Compound & Symmetry & Case & Theory & Result \\
\hline
ZnSr2Ba & - & (110) surface slab, thickness ≈ 8 Å, indices referred to the ordered cell, La substituted for the outermost Ba & DFT (PBEsol) & average nearest-neighbor distance ⟨d_NN⟩ 3.300 Å; vertical height h between the lowest and highest atoms 5.375 Å; nearest-neighbour separation between a substitutional atom and the host film 3.405 Å \\
Zn8Rh(110) surface & No. 139 & 11.5-Å-thick slab & r2SCAN meta-GGA & average nearest-neighbor distance ⟨d_NN⟩ 2.611 Å; separation of the film's two opposite outermost atomic planes 9.687 Å; minimum interatomic distance 2.542 Å \\
ordered SnS0.5Se1.5 & No. 10 & nanosheet, 1L & r2SCAN+D3(BJ) & average nearest-neighbor distance ⟨d_NN⟩ 2.648 Å; vertical height h between the lowest and highest atoms 3.187 Å; a-axis lattice constant 3.782 Å; b lattice parameter 6.541 Å \\
AgPdSr2(110) surface & No. 225 & 5.3-Å-thick slab & r2SCAN meta-GGA & average nearest-neighbor distance ⟨d_NN⟩ 2.991 Å; separation of the film's two opposite outermost atomic planes 3.047 Å; minimum interatomic distance 2.944 Å \\